First-principles data

the reaction Co(CH2CHCH2)(CO)3* → Co(CH2CHCH2)(CO)2* + CO* on Co/Si-terminated CoSi(100) precovered with 6.4 Cl per nm² (1.56 nm² cell) was studied in harmonic transition-state theory on rev-vdW-DF2 (remark: this method missed its lab check on clean surfaces' barriers; the barrier may be too high, as the path starts above the reactants' lowest state; the saddle has no imaginary mode on a rigid slab; the surface itself rearranges; the layer rearranges into a higher form than its reference, and a lower one may exist; may be too fast, as any rise to the separated fragments isn't counted), where its log10 of the unblocked reaction probability per gas-surface encounter at 300 °C (no blocking by the layer) equals -12.3.
Within harmonic transition-state theory on optB88-vdW//rev-vdW-DF2, the reaction HCOOH* → HCO* + OH* on Ir(111) precovered with 1.9 hfac per nm² (1.61 nm² cell, hfac: hexafluoroacetylacetonate) (remark: the same calculation in rev-vdW-DF2 missed its lab check on clean surfaces' barriers; any barrier to entering the layer is left out) is found to have a log10 of the unblocked reaction probability per gas-surface encounter at 300 °C (no blocking by the layer) of -2.4.
Within harmonic transition-state theory on r2SCAN+rVV10//rev-vdW-DF2, the reaction Ru(CH2CHCHCH2)(PhEt)* → Ru(CH2CHCCH2)(PhEt)* + H* on Ru(10-15) precovered with 5.9 CO per nm² (1.69 nm² cell, PhEt: ethylbenzene) (remark: the same calculation in rev-vdW-DF2 missed its lab check on clean surfaces' barriers; any barrier to entering the layer is left out; may be too fast, as any rise to the separated fragments isn't counted) is found to have a log10 of the unblocked reaction probability per gas-surface encounter at 300 °C (no blocking by the layer) of 0.0.
Within harmonic transition-state theory on rev-vdW-DF2, F elimination from adsorbed RhF6 to adsorbed RhF5 on Si-terminated RhSi(011) (MnP-type, lattice axes b < a < c) carrying 20.2 Rh/nm² (periodic surface cell of 1.58 square nanometres) (remark: this method missed its lab check on clean surfaces' barriers; may be too fast, as any rise to the separated fragments isn't counted) is found to have a log10 of the reaction probability per incident gas molecule at 300 °C of 0.0.
Within harmonic transition-state theory on rev-vdW-DF2, the reaction MoCp2Cl2* → MoCpCl2* + (Cp)* on Mo(110) precovered with 6.8 Cl per nm² (periodic surface cell of 1.75 square nanometres) (remark: this method missed its lab check on clean surfaces' barriers; the path may rise further; any barrier to entering the layer is left out; only an estimate, as no saddle converged; may be too fast, as any rise to the separated fragments isn't counted) is found to have a log10 of the unblocked reaction probability per gas-surface encounter at 300 °C (no blocking by the layer) of -4.4.
Within harmonic transition-state theory on r2SCAN+rVV10//rev-vdW-DF2, the reaction SiH3CH3* → CH3* + SiH3* on Si-terminated NbSi2(10-12) precovered with 7.8 CH3 per nm² (periodic surface cell of 1.53 square nanometres) (remark: the same calculation in rev-vdW-DF2 missed its lab check on clean surfaces' barriers; the barrier may be far too high, as the path may not begin at the reactant's lowest pose; the surface itself rearranges; the layer rearranges into a higher form than its reference, and a lower one may exist; may include a further rebuilding of the surface; only an estimate, as no saddle converged) is found to have a log10 of the unblocked reaction probability per gas-surface encounter at 300 °C (no blocking by the layer) of -14.9.
the splitting of adsorbed Rh(acac)(CO)2 into Rh(CH3C(O)CHC(CH2)O)(CO)2* and H* on Rh(211) with a preadsorbed O density of 7.9 per nm² (1.78 nm² cell, acac: acetylacetonate) was studied in harmonic transition-state theory on r2SCAN+rVV10//rev-vdW-DF2 (remark: the same calculation in rev-vdW-DF2 missed its lab check on clean surfaces' barriers; the layer rearranges into a higher form than its reference, and a lower one may exist; the slab's lower magnetic state isn't used; may be too fast, as any rise to the separated fragments isn't counted), where its log10 of the unblocked reaction probability per gas-surface encounter at 300 °C (no blocking by the layer) equals 0.0.
Within harmonic transition-state theory on rev-vdW-DF2, the reaction Ru(acac)2(CO)2* → Ru(CH3C(O)CC(CH3)O)(acac)(CO)2* + H* on Al-terminated RuAl(100) precovered with 4.3 C2H5 per nm² (1.61 nm² cell, acac: acetylacetonate) (remark: this method missed its lab check on clean surfaces' barriers; any barrier to entering the layer is left out; may be too fast, as any rise to the separated fragments isn't counted) is found to have a log10 of the unblocked reaction probability per gas-surface encounter at 300 °C (no blocking by the layer) of 0.0.
Within harmonic transition-state theory on rev-vdW-DF2, the elementary step Al(CH3)3* → Al(CH3)2* + CH3* over the Al termination of Al3Ti(110) in the presence of preadsorbed fluorine (15.0 atoms/nm²) (periodic surface cell of 1.4 square nanometres) (remark: this method missed its lab check on clean surfaces' barriers; the layer has a lower arrangement that the search missed; the saddle has no imaginary mode on a rigid slab; the surface itself rearranges; may include a further rebuilding of the surface; any barrier to entering the layer is left out; the saddle is mainly another motion than the bond's breaking) is found to have a log10 of the unblocked reaction probability per gas-surface encounter at 300 °C (no blocking by the layer) of -5.0.
the surface reaction Cu(hfac)(cod)* -> Cu(cyclo[CH2CH2CHCHCH2CHCHCH])(hfac)* + H* over the Al-terminated (001) surface of θ-phase CuAl2 precovered with 3.8 C2H5 per nm² (1.83 nm² cell, cod: 1,5-cyclooctadiene, hfac: hexafluoroacetylacetonate) was studied in harmonic transition-state theory on r2SCAN+rVV10//rev-vdW-DF2 (remark: the same calculation in rev-vdW-DF2 missed its lab check on clean surfaces' barriers; the surface itself rearranges; the layer rearranges into a higher form than its reference, and a lower one may exist; may be too fast, as any rise to the separated fragments isn't counted), where its log10 of the unblocked reaction probability per gas-surface encounter at 300 °C (no blocking by the layer) equals 0.0.
the reaction Ni(EtCp)2* → Ni(cyclo[C(CHCH3)CHCHCHCH])(EtCp)* + H* on Ni/Si-terminated NiSi(111) precovered with 2.6 H per nm² (periodic surface cell of 1.54 square nanometres) was studied in harmonic transition-state theory on optB88-vdW//rev-vdW-DF2 (remark: the same calculation in rev-vdW-DF2 missed its lab check on clean surfaces' barriers; any barrier to entering the layer is left out; may be too fast, as any rise to the separated fragments isn't counted), where its log10 of the unblocked reaction probability per gas-surface encounter at 300 °C (no blocking by the layer) equals 0.0.
the reaction SiH2Cl2* → SiHCl2* + H* on Si-terminated TaSi2(10-12) precovered with 7.9 CH3O per nm² (periodic surface cell of 1.53 square nanometres) was studied in harmonic transition-state theory on r2SCAN+rVV10//rev-vdW-DF2 (remark: the same calculation in rev-vdW-DF2 missed its lab check on clean surfaces' barriers; the layer has a lower arrangement that the search missed; the surface itself rearranges; counts from the reactant's rearranged layer; the top may be too high, as its layer is in a higher form than the reactant's; the search may have missed a lower arrangement of the layer; may include a further rebuilding of the surface; the barrier may be too low, as DFT didn't follow the whole path), where its log10 of the unblocked reaction probability per gas-surface encounter at 300 °C (no blocking by the layer) equals -7.4.
Within harmonic transition-state theory on RPBE//rev-vdW-DF2, the reaction Ni(CH2CHCH2)(Cp)* → Ni(cyclo[CCHCHCHCH])(CH2CHCH2)* + H* on Ni-terminated δ-Ni2Si(100) (axes b < a < c) precovered with 22.9 Ni per nm² (periodic surface cell of 1.05 square nanometres) (remark: the program warned about an electronic state; may be too fast, as any rise to the separated fragments isn't counted) is found to have a log10 of the reaction probability per incident gas molecule at 300 °C of 0.0.
Within harmonic transition-state theory on r2SCAN+rVV10//rev-vdW-DF2, Si2Cl6* dissociation to 2 SiCl3* on Mo3Si(110) (Si-terminated) with a preadsorbed PF3 coverage of 3.0 nm⁻² (periodic surface cell of 1.35 square nanometres) (remark: the same calculation in rev-vdW-DF2 missed its lab check on clean surfaces' barriers; the layer rearranges into a higher form than its reference, and a lower one may exist; any barrier to entering the layer is left out; only an estimate, as no saddle converged; may be too fast, as any rise to the separated fragments isn't counted) is found to have a log10 of the unblocked reaction probability per gas-surface encounter at 300 °C (no blocking by the layer) of -7.8.
AlCl3* dissociation to AlCl2* and Cl* on the Al/Ir-terminated IrAl(110) surface at a preadsorbed Al coverage of 3.9 nm⁻² (periodic surface cell of 1.02 square nanometres) was studied in harmonic transition-state theory on optB88-vdW//rev-vdW-DF2 (remark: the same calculation in rev-vdW-DF2 missed its lab check on clean surfaces' barriers; may be too fast, as any rise to the separated fragments isn't counted), where its log10 of the reaction probability per incident gas molecule at 300 °C equals 0.0.
Within harmonic transition-state theory on rev-vdW-DF2, the reaction Ti(N(CH3)2)2Cl2* → Ti(CH3NCH2)(N(CH3)2)Cl2* + H* on Al-terminated γ-TiAl(110) precovered with 3.7 CH3CH(CH2)CH3 per nm² (periodic surface cell of 1.37 square nanometres) (remark: this method missed its lab check on clean surfaces' barriers; the barrier may be too high, as the path starts above the reactants' lowest state; the surface itself rearranges; the layer rearranges into a higher form than its reference, and a lower one may exist; may include a further rebuilding of the surface; may be too fast, as any rise to the separated fragments isn't counted) is found to have a log10 of the unblocked reaction probability per gas-surface encounter at 300 °C (no blocking by the layer) of -18.2.
SiH2I2* → SiH2I* + I* over Si-terminated tetragonal WSi2(112) in the presence of 9.6 CO per nm² (periodic surface cell of 1.24 square nanometres) was studied in harmonic transition-state theory on rev-vdW-DF2 (remark: this method missed its lab check on clean surfaces' barriers; the layer has a lower arrangement that the search missed; the barrier may be too high, as the path starts above the reactants' lowest state; the surface itself rearranges; counts from the reactant's rearranged layer; the top may be too high, as its layer is in a higher form than the reactant's; the search may have missed a lower arrangement of the layer; may include a further rebuilding of the surface; the layer is metastable; only an estimate, as no saddle converged), where its log10 of the unblocked reaction probability per gas-surface encounter at 300 °C (no blocking by the layer) equals -14.6.
the reaction Ni(iPr-dad)2* → Ni(CH3CH(CH3)NCHCHNC(CH3)CH3)(iPr-dad)* + H* on Al/Ni-terminated NiAl(110) precovered with 8.5 H per nm² (1.64 nm² cell, iPr-dad: 1,4-diisopropyl-1,4-diazabutadiene) was studied in harmonic transition-state theory on rev-vdW-DF2 (remark: this method missed its lab check on clean surfaces' barriers; any barrier to entering the layer is left out; may be too fast, as any rise to the separated fragments isn't counted), where its log10 of the unblocked reaction probability per gas-surface encounter at 300 °C (no blocking by the layer) equals -4.4.
Within harmonic transition-state theory on r2SCAN+rVV10//rev-vdW-DF2, the reaction ScCp2Cl* → ScCp2* + Cl* on Al/Sc-terminated Al3Sc(111) precovered with 2.5 (Cp) per nm² (periodic surface cell of 2.03 square nanometres) (remark: the same calculation in rev-vdW-DF2 missed its lab check on clean surfaces' barriers; the surface itself rearranges; any barrier to entering the layer is left out; may be too fast, as any rise to the separated fragments isn't counted) is found to have a log10 of the unblocked reaction probability per gas-surface encounter at 300 °C (no blocking by the layer) of -4.4.
Within harmonic transition-state theory on optB88-vdW//rev-vdW-DF2, the decomposition of SiH4* to SiH3* + H* over silicon-terminated tetragonal MoSi2(112) with preadsorbed fluorine (9.7 atoms/nm²) (periodic surface cell of 1.24 square nanometres) (remark: the same calculation in rev-vdW-DF2 missed its lab check on clean surfaces' barriers; the barrier may be too high, as the path starts above the reactants' lowest state; the surface itself rearranges; the layer rearranges into a higher form than its reference, and a lower one may exist; may include a further rebuilding of the surface) is found to have a log10 of the unblocked reaction probability per gas-surface encounter at 300 °C (no blocking by the layer) of -8.2.
Within harmonic transition-state theory on RPBE//rev-vdW-DF2, the reaction Ti(N(CH3)2)3(Cp)* → Ti(cyclo[CCHCHCHCH])(N(CH3)2)3* + H* on Si/Ti-terminated C54-TiSi2(131) (axes a < b < c) (remark: the barrier may be too low, as DFT didn't follow the whole path) is found to have a log10 of the reaction probability per incident gas molecule at 300 °C of -11.3.